| crystal | system | theory | remark | product desorption energy [eV] |
|---|---|---|---|---|
| α-quartz SiO$_2$(0001) carrying 9.7 F per nm² | etch step (*O)SiF3 + Cl(g) → *O• + SiClF3(g) (Cl• breaking the last Si-O back bond, from the Si side; once the site has reacted with 1 HF), lateral cell area of 1.44 nm² | RPBE//r²SCAN+rVV10 | not checked against measurements | -0.25 |